Simulation summary

r2SCAN+rVV10 run on C7H7N2NdO8 (P-1) finished: stiffness matrix element C44 = 15.9 GPa, stiffness matrix element C55 = 20.5 GPa, stiffness matrix element C66 = 14.8 GPa, stiffness matrix element C14 = -1.5 GPa, stiffness matrix element C15 = 5.4 GPa, stiffness matrix element C16 = -11.5 GPa
r2SCAN meta-GGA run on MgIrTaO6 (P42nm) finished: electron effective mass m* = 6.00 m_0
r2SCAN+rVV10 run on C8H2Mn2O6 (R-3) finished: K/μ = 4.03, longitudinal sound velocity = 5.25 km/s, transverse sound velocity = 2.27 km/s, v_m = 2.56 km/s, Debye temp. = 258 K, minimal lattice thermal conductivity (k_min) = 0.63 W/(m K)
r2SCAN+U run on layered LiFeO2 (R-3m) finished: energy above the ground-state hull = 27 meV per atom, mass per unit volume = 4.30 g/cc; vs lab value: LiFeO2 (cubic, Fm-3m): density = 4.368 g/cm³ (single crystal)
r2SCAN meta-GGA run on SrCaPdPt (Amm2) finished: heat of formation = -0.77 eV atom⁻¹
r2SCAN meta-GGA run on MgIn14Sn (Amm2) finished: d_NN(In–Sn) = 3.23 Å, nearest-neighbour spacing d(In–In) = 3.25 Å, d_NN(Mg–Sn) = 3.28 Å
r2SCAN meta-GGA run on BaMg5Al2 (Immm) finished: absorption cross section per particle volume (C_abs/V) for a small sphere immersed in water, 400 to 700 nm = 12 μm²/μm³, absorption cross section per particle volume (C_abs/V) for a small sphere immersed in water, 700 to 1350 nm = 4.5 μm²/μm³
r2SCAN+rVV10 run on GaOBr (Pca21) finished: computed direct band gap = 2.48 eV